Calculated properties

- Al2Ga3InN6 (No. 8): DFT-PBE calculated largest spacing between adjacent energy levels near the Fermi level 1.611 eV, calculated energy of the lowest unoccupied state relative to the highest occupied state 1.611 eV
- trizirconium tetranitride (No. 141), C_{N}, 1 out of 16: B3LYP+D3(BJ)-ATM calculated largest spacing between adjacent energy levels near the Fermi level 0.764 eV, calculated energy of the lowest unoccupied state relative to the highest occupied state 0.000 eV [experiment: undoped Zr3N4 (phase not stated): band gap = 2.2 eV (approximate value)]
- As4Ge3 (No. 215): PW91 calculated largest spacing between adjacent energy levels near the Fermi level 0.327 eV, calculated energy of the lowest unoccupied state relative to the highest occupied state 0.327 eV
- Ba3HfO9Ti2 (No. 25): DFT-HSE06 calculated largest spacing between adjacent energy levels near the Fermi level 3.542 eV, calculated energy of the lowest unoccupied state relative to the highest occupied state 3.542 eV
- FH4N (No. 186), O_{N}, with 12.5% oxygen: TPSS calculated largest spacing between adjacent energy levels near the Fermi level 6.307 eV, calculated energy of the lowest unoccupied state relative to the highest occupied state 0.000 eV
- CdPbSTe (No. 160): DFT-r2SCAN calculated largest spacing between adjacent energy levels near the Fermi level 0.541 eV, calculated energy of the lowest unoccupied state relative to the highest occupied state 0.541 eV
- rhombohedral bismuth iron oxide (No. 161), Mn_{Fe}, 1 out of 6: DFT-PBE (remark: doubtful) calculated largest spacing between adjacent energy levels near the Fermi level 0.442 eV, calculated energy of the lowest unoccupied state relative to the highest occupied state 0.175 eV
- ordered AlAs0.5P0.5 (No. 156): DFT (LDA) calculated largest spacing between adjacent energy levels near the Fermi level 1.126 eV, calculated energy of the lowest unoccupied state relative to the highest occupied state 1.126 eV